Calculated properties

ωB97M-V//ωB97X-D3(BJ) run on gas-phase reaction Si(OCH3)3(CH2CH2CH3) + SiH(OSiH3)3 → SiH(OCH3)2(CH2CH2CH3) + Si(OCH3)(OSiH3)3, second reactant: a molecular model of a hydride; surface modeled: silica (remark: not checked against measurements) finished: 298 K reaction enthalpy = 1.8 kJ/mol, ΔGr at 1 bar and 100 °C = -6.2 kJ/mol, ΔGr at 1 bar and 200 °C = -7.9 kJ/mol, ΔGr at 1 bar and 300 °C = -9.5 kJ/mol, ΔGr at 1 bar and 400 °C = -11.1 kJ/mol
RPBE//rev-vdW-DF2 run on CH2CHCCH adsorbed on Ir(211) (remark: the same calculation in rev-vdW-DF2 missed its lab check on binding energies) finished: harmonic Gibbs free energy of adsorption at 10 Pa and 200 °C = -1.33 eV, harmonic Gibbs free energy of adsorption at 10 Pa and 300 °C = -1.01 eV, harmonic Gibbs free energy of adsorption at 10 Pa and 400 °C = -0.70 eV
rev-vdW-DF2 run on bare Ta(110) substrate, ordered monolayer of the thiol C10H5F17S (R-SH → RS* + ½ H2, R = 1H,1H,2H,2H-perfluorodecyl), coverage 3.72 molecules nm⁻², 2 per surface cell (remark: this kind of calculation missed its lab check) finished: monolayer height, measured from the uncoated surface's highest atom to the molecules' highest atom with H omitted = 15.1 Å
CCSD(T)//ωB97X-D3(BJ) run on gas-phase dissociative electron attachment e⁻ + GeMe3Br → GeMe2Br⁻ + CH3 (remark: not checked against measurements) finished: reaction threshold energy from thermochemistry at 0 K = 1.27 eV
r2SCAN+rVV10 run on HfI4/H(1 ML, fcc)/Co(0001), intact molecule, surface coverage 1.19 nm^-2 (remark: not checked against measurements) finished: electronic adsorption energy ΔE_ads, exothermic negative = -0.70 eV
r²SCAN run on amorphous form of InGaZnO4, In atom (bonded to 5 O; to 4 O without the defect; 2.91 Å from the defect) at an O vacancy holding two H (charge 0; as two H on metals; the missing O was bonded to 2 In and 1 Ga; nearest metals In at 2.0 Å, Ga at 2.0 Å, In at 2.9 Å, Ga at 3.6 Å and Ga at 3.9 Å) (remark: not checked against measurements; a learned potential made the glass; includes a lasting rearrangement of the glass; with the core hole its sign may differ) finished: initial-state contribution to the In 1s binding energy shift from the average over In atoms in the defect-free film = 0.18 eV, In 1s binding energy shift without final-state effects, relative to the same atom in the absence of the defect = 0.32 eV
B3LYP-D4/C-PCM with no outer waters run on water-solvated [FeCl2(H2O)4] complex, six-coordinate octahedral, quintet spin state finished: highest harmonic vibrational frequency = 3825 cm⁻¹
r2SCAN+rVV10 run on polar Pca2₁ phase of Hf0.5Zr0.5O2 with 6.25 cat.% Ge, (001) film, +1% epitaxial strain, one Hf15Zr15Ge2O64 SQS supercell finished: average Bader charge per Ge atom = 2.52 e, average Bader charge per Hf atom = 2.73 e, average Bader charge per Zr atom = 2.69 e, average Bader charge per O atom = -1.35 e
DD-r2SCAN run on C (space group Fd-3m), interstitial H, net spin 1 μB at charge 0 and 0 μB at charge -1 finished: ε(0/−) − Ev = 4.12 eV, Ec − ε(0/−) = 1.47 eV
r2SCAN+rVV10 run on clean ruthenium (0001) surface, reaction Hf(NEtMe)4 → C12H31HfN4* + H* (by C-H scission; Hf(NEtMe)4 = tetrakis(ethylmethylamido)hafnium) at a full inhibitor layer of ethanol (bound by EtOH → C2H5O* + ½ H2; 5.7 per nm²), simulation cell cross-section 1.57 nm² (remark: an unconfirmed saddle; the inhibitors move aside, over an unknown barrier) finished: qB(reacting Ru, TS) from Bader charge analysis = 0.03 e, qB(reacting C, TS) from Bader charge analysis = 0.62 e, qB(reacting H, TS) from Bader charge analysis = -0.21 e
rev-vdW-DF2 run on solid C2H8ClNOSi (SMILES C[N+]1(C)O[SiH2-]1Cl), molecular crystal, space group P-1, 2 formula units per primitive cell (remark: this method missed its lab check on differences between like compounds) finished: Δ_subE_ZPE = -4.0 kJ/mol
ωB97M-V/C-PCM//B3LYP-D4 run on transformation of CH3C(O)OOH plus Si(OH)3(AsH2) into CH3COOH plus Si(OH)3(OAsH2) under aqueous conditions, 1 molar in pure water, molecules treated as undissociated, explicit solvent omitted (remark: checked against only a few measurements) finished: ΔrG(25 °C) = -391.2 kJ/mol
r2SCAN ΔSCF on r2SCAN+rVV10 geometries run on bare MgO(100), C atom (bonded to 2 H, O and C) of intact adsorbed EtOH, coverage 0.71 per nm² (remark: not checked against measurements) finished: core-level C 1s binding-energy shift (relative to C bonded to 2 H, O and C in gaseous EtOH) = -1.00 eV, initial-state part of the C 1s shift (relative to C bonded to 2 H, O and C in gaseous EtOH) = 0.13 eV, final-state (screening) part of the C 1s shift (relative to C bonded to 2 H, O and C in gaseous EtOH) = -1.13 eV
HSE06 run on β-silicon nitride (space group P6_3/m), vacancy-C pair (Vac_{N}–C_{Si}), charge 0, spin 1/2, on the N site with 3 Si at a mean 1.73 Å, about Cs symmetry, nucleus: Si with 4 N at 1.72 to 1.76 Å, 2.83 Å from the atom with the most spin, mean of 2 alike (remark: the isotropic part lacks core polarization) finished: weakest principal silicon-29 hyperfine coupling = -38.8 MHz, median-magnitude eigenvalue of A(²⁹Si) = -39.2 MHz, largest-magnitude principal value of the ²⁹Si hyperfine tensor = -46.2 MHz
r2SCAN+rVV10 run on Eu-doped monoclinic HfO2 (P21/c) with Eu on 6.25% of cation sites and charge-compensating vacancies on 1.56% of O sites, 0 GPa, Hf30Eu2O63 quasirandom supercell, single configuration finished: direction-averaged clamped-strain static permittivity = 17.2, smallest eigenvalue of the static εr tensor at zero strain change = 14.5, middle principal static relative permittivity at fixed strain = 17.8, maximum principal value of the clamped static dielectric tensor (constant strain) = 19.4
PBEsol on HSE06 geometries run on Si (silicon), Fe-Zn pair (Fe_{i}–Zn_{Si}), charge 0, spin 2, about Cs symmetry, nucleus: Si with 4 Si at 2.36 to 2.40 Å and 1 Fe at 2.91 Å, 2.91 Å from the atom with the most spin, mean of 2 alike finished: Voronoi spin population of the atom = 0.011 electrons
LDA on r2SCAN+rVV10 geometries run on wurtzite Al0.67Sc0.33N(0001) thin-film capacitor with its top and bottom Pt(111) electrodes shorted together, 8 cation planes thick, ordered alloy with zigzag chains of the rarer cation, fcc Pt strained to fit the film, abrupt single-domain model, with Al in place of all the outermost cations at its top interface (remark: not checked against measurements) finished: ferroelectric modulation of the two-interface mean electron barrier (P↑ minus P↓) = -0.23 eV, areal energy difference ΔE/A (polarised up minus polarised down) = 0.13 J/m²
r²SCAN run on an O vacancy with added NH near the interface of amorphous HfO2 on amorphous In2O3, 0.0 Å into the amorphous HfO2 from interface 1 (remark: one site in one model; shallow levels aren't counted; the passivant doesn't stay bonded at the defect; includes a wider rearrangement of the stack; its depth differs with its charge) finished: equilibrium charge state for EF = E_VBM of a-In2O3 = 4 e, charge state of lowest formation energy at the conduction band minimum of amorphous In2O3 = 0.00 e
HSE06 run on HfO2 (hafnium oxide) (space group Pca2_1), vacancy-N pair (Vac_{O}–N_{O}), charge 0, spin 1/2, on the O site with 3 Hf at a mean 2.10 Å and the O site with 4 Hf at a mean 2.18 Å, about C1 symmetry, nucleus: O with 3 Hf at 2.06 to 2.15 Å, 2.1 Å from the atom with the most spin (remark: the electron may be partly the host's own) finished: oxygen-17 hyperfine interaction tensor eigenvalue closest to zero = -8.08 MHz, oxygen-17 hyperfine interaction tensor eigenvalue with the middle absolute value = -8.38 MHz, ¹⁷O principal hyperfine coupling constant (largest in magnitude) = -17.7 MHz, core correction A1c to the ¹⁷O Fermi-contact hyperfine coupling = 2.24 MHz
HSE06+rVV10 on r2SCAN+rVV10 geometries run on one Rh atom on free-standing monolayer 1H-MoS2 with two S vacancies, one in each face and as close as they can be, at 2% biaxial tension (remark: the same calculation in r2SCAN+rVV10 missed its lab check) finished: E_ads at the most favorable site, referenced to the isolated atom, positive for binding = 4.61 eV, transition-state energy for penetration relative to the free atom = -3.30 eV, energy at the most stable site relative to an adatom on the pristine sheet = -1.86 eV, energy relative to an adatom on the pristine sheet at the transition state for passing through = -0.55 eV
rev-vdW-DF2 run on (101) surface of α-cristobalite SiO2 with 4.9 Q³ silanols/nm², band of the O-H stretch of OH bonded to Si (the lower in wavenumber of 2 such; one mode per cell) at the reacting site after the step O-Hf(C5H5)(NMe2)2* → O-HfH(C5H5)(NMe2)* + MeN=CH2 (earlier: HfCp(NMe2)3 binds at O-H and loses NMe2 as HNMe2), supercell cross-section 1.6 nm² (remark: not checked against measurements; the product may have lower forms) finished: integrated IR absorption intensity per cell, polarised along the surface normal = 37 km/mol
rev-vdW-DF2//r2SCAN+rVV10 run on clean tungsten (110) surface, inhibitor layer of trimethoxy(propyl)silane (bound by Si(nPr)(OMe)3 → SiC5H13O2* + CH2O* + ½ H2), simulation cell cross-section 1.48 nm² (remark: r2SCAN+rVV10 missed its lab check on layers' densities and losses) finished: incremental reaction energy per molecule from 0 to 0.7 molecules per nm² = -2.58 eV, incremental reaction energy per molecule from 0.7 to 1.3 molecules per nm² = -2.39 eV
HSE06 + Boltzmann transport with a constant mean free path run on CaSi2 (calcium disilicide) (space group I4_1/amd), after r2SCAN structural relaxation (remark: the same calculation in r2SCAN missed its lab check) finished: ordinary low-field Hall coefficient RH for B ∥ a at 295 K (negative for electrons) = 1.35 ×10⁻¹⁰ m³/C, initial slope dρ_H/dB of the ordinary Hall resistivity at 295 K for B ∥ c (negative if electron-like) = 1.23 ×10⁻¹⁰ m³/C, ordinary RH at 295 K (low-field limit, directional average, negative if electron-like) = 1.31 ×10⁻¹⁰ m³/C
transition-state theory with Eckart tunneling on ωB97M-V//ωB97X-D3(BJ) run on reaction of SiH(CH3)3 with HI to form SiI(CH3)3 and H2 in the gas phase (remark: this method missed its lab check on rates) finished: log10 per-collision reaction probability (HPL, 100 °C) = -20.8, log10 per-collision reaction probability (HPL, 200 °C) = -17.2, log10 per-collision reaction probability (HPL, 300 °C) = -14.8, log10 per-collision reaction probability (HPL, 400 °C) = -13.1